Calculated properties

Na<sub>2</sub>CO<sub>3</sub> [P2<sub>1</sub>/m]; DFT-HSE06; computed smallest direct gap: 6.115 eV
Ag<sub>6</sub>GeSO<sub>8</sub> [I4<sub>1</sub>/amd], (001) in-plane biaxial strain of +1%; DFT-HSE06; computed smallest direct gap: 0.764 eV
Ga<sub>4</sub>NiRu<sub>2</sub>Y [R-3m]; DFT-r2SCAN; mean density of states in a window of roughly ±0.2 eV centred on E<sub>F</sub>: 0.495 states/eV per atom; VRH shear modulus G: 56.78 GPa; polycrystalline Young's modulus (Hill): 148.7 GPa; single-crystal elastic constant C11: 251.2 GPa; single-crystal elastic constant C12: 113.3 GPa; single-crystal elastic constant C13: 81.45 GPa
Pb<sub>2</sub>SrBaS<sub>4</sub> [P2/m]; DFT-r2SCAN; heat of formation: -1.54 eV/atom
WMoSSe2Te [P3m1]; r2SCAN+D3(BJ); mean atomic volume: 20.9 Å^3/atom
double perovskite ScNaCs<sub>2</sub>Cl<sub>6</sub> [Fm-3m]; DFT-PBEsol; K<sub>0</sub>: 22 GPa
GaInPSb [P222<sub>1</sub>], (001) in-plane biaxial strain of +2%; DFT-r2SCAN; longest center-to-vertex distance in the Sb coordination polyhedron: 2.777 Å; lattice strain Δd/d<sub>0</sub> of the (001) planes: -1.894 %
ZnMgSeTe [Pmm2]; DFT-PBEsol; harmonic mean of the directional hole effective masses: 0.309 m₀; VRH shear modulus G: 17.83 GPa; polycrystalline Young's modulus (Hill): 47.65 GPa; polycrystalline Poisson's ratio ν (Hill average): 0.336; v<sub>L</sub> (polycrystal): 4.001 km s⁻¹
Ta<sub>2</sub>Mg<sub>2</sub>O<sub>7</sub> [C2/m], uniaxial [100] strain of -1.5%, laterally clamped; DFT-PBEsol; electron effective mass: 1.67 m₀
C<sub>12</sub>H<sub>9</sub>NOS<sub>2</sub> [P2<sub>1</sub>/c], under 2 GPa pressure; rVV10 (remark: doubtful: the cell isn't fully relaxed; without LO-TO splitting); highest-frequency Γ mode without LO–TO splitting: 3223 cm-1
IrAsF<sub>6</sub> [R-3]; LC-ωPBE; mean atomic volume: 13.8 Å^3/atom
Al<sub>2</sub>Cd<sub>2</sub>Y [I4/mmm]; DFT-r2SCAN; mean density of states in a window of roughly ±0.2 eV centred on E<sub>F</sub>: 0.220 states/eV per atom
Ba3Sn2O7 [Cmmm], -1.6% biaxial strain in the (100) plane; DFT-HSE06; unit-cell edge length a: 4.163 Å; b lattice parameter: 22.48 Å; c-axis length: 4.008 Å; density ρ: 6.741 g/cc; ⟨d<sub>NN</sub>⟩: 2.236 Å; shortest Ba–neighbor distance in the first coordination shell: 2.794 Å
Cd<sub>3</sub>PbS<sub>4</sub> [Pm]; TM (remark: doubtful: it relaxed to a cell whose proportions differ from the given one's by over 8%); electron effective mass: 0.36 m₀
F6HgPt [R-3]; r2SCAN-L; electron effective mass: 2.07 m₀
PdK<sub>2</sub>H<sub>6</sub> [Fm-3m]; DFT-HSE06; polycrystalline Poisson's ratio ν (Hill average): 0.261; v<sub>L</sub> (polycrystal): 3.501 km s⁻¹; transverse sound velocity v<sub>t</sub> of the polycrystalline aggregate: 1.992 km s⁻¹; Debye temperature from elastic wave velocities: 265.7 K
AcAgTeO6 [P312]; DFT-r2SCAN; density ρ: 6.857 g/cc; ⟨d<sub>NN</sub>⟩: 2.022 Å; unit-cell edge length a: 5.435 Å; c-axis length: 5.288 Å; average of the 6 shortest interatomic distances from the Ag site: 2.176 Å
Cu2CoTiSe4 [I-42m]; DFT-PBEsol; mean density of states in a window of roughly ±0.2 eV centred on E<sub>F</sub>: 0.535 states/eV per atom; spin polarisation in the vicinity of the Fermi level: -87.90 %; largest on-site spin moment: 1.941 Bohr magnetons
PdWZr<sub>6</sub> [I4/mmm], lattice fixed to that of Nb<sub>6</sub>WPd; SevenNet-0 (machine-learned potential); single-crystal elastic constant C44: 8.96 GPa; polycrystalline Poisson's ratio ν (Hill average): 0.460; v<sub>L</sub> (polycrystal): 4.902 km s⁻¹; transverse sound velocity v<sub>t</sub> of the polycrystalline aggregate: 1.339 km s⁻¹; Debye temperature from elastic wave velocities: 174.8 K
MgMnCoPt [P-42m], +2% biaxial strain in the (100) plane; DFT-r2SCAN; c-axis length: 6.297 Å; density ρ: 9.622 g/cc; ⟨d<sub>NN</sub>⟩: 2.612 Å; shortest Mn–neighbor distance in the first coordination shell: 2.560 Å; longest center-to-vertex distance in the Mn coordination polyhedron: 3.304 Å; lattice strain Δd/d<sub>0</sub> of the (100) planes: -2.284 %
In<sub>3</sub>Pd<sub>3</sub>Ni<sub>4</sub> [P2/m]; HISS; computed E<sub>gap</sub>: 0.00 eV
Hg<sub>3</sub>BeS<sub>4</sub> [P-43m]; DFT-HSE06; unit-cell edge length a: 5.645 Å; density ρ: 6.821 g/cc; ⟨d<sub>NN</sub>⟩: 2.300 Å; shortest Be–neighbor distance in the first coordination shell: 2.144 Å; longest center-to-vertex distance in the Be coordination polyhedron: 2.144 Å
VNi7 [Fm-3m]; optB86b-vdW; net spin moment: 0.15 μB/atom
C<sub>14</sub>H<sub>14</sub>B<sub>2</sub>N<sub>2</sub>O<sub>12</sub>Pt [P-1], under 1.5 GPa pressure; r2SCAN+D3(BJ); unit-cell edge length a: 3.436 Å; b lattice parameter: 10.10 Å; c-axis length: 12.13 Å; density ρ: 2.540 g/cc; ⟨d<sub>NN</sub>⟩: 1.150 Å; shortest C–neighbor distance in the first coordination shell: 1.078 Å